Computed values

| Compound | Symmetry | System | Method | Result |
|---|---|---|---|---|
| ordered Sb₂S₀.₅Te₂.₅ | Cm | atomically thin sheet, number of layers: 1 | SevenNet-0+D3(BJ) (machine-learned potential) | cleavage energy E_cl 0.42 J m-2 |
| Mn₂AlO₆ | - | (10-10) surface slab, thickness ≈ 8 Å, indices referred to the ordered cell, Cr substituted for the outermost Mn | EV93 | magnetization M 0.22 μ_B/atom |